First-principles data

crystal; case; method; remark; ¹⁷O quadrupolar coupling constant C_Q [MHz]
amorphous InGaZnO4 (cooled at 3 K/ps); "O atom (bonded to 2 Ga and 1 Zn; 3.00 Å from the defect) at an O vacancy (charge +2; the missing O was bonded to 1 In and 2 Ga; nearest metals Ga at 2.4 Å, Zn at 2.7 Å, Ga at 2.7 Å, In at 2.8 Å and Zn at 2.8 Å)"; LAK on r2SCAN geometries; "such values missed their lab check; a learned potential made the glass"; 4.88